double perovskite TaAlSr$_{2}$O$_{6}$ [Fm$\bar{3}$m, #225] by DFT-HSE06 → calculated band gap 5.22 eV